DFT results

With vdW-DF3-opt1, we obtain for TaNbAsBi in Pmm2, orthorhombic a volume of 20.0 Å³ per atom.

Calculations on ScGaAl2N4 in P-42m, tetragonal (under uniaxial strain of -1.5% in the [001] direction) with r2SCAN yield a volume of 11.6 Å³ per atom.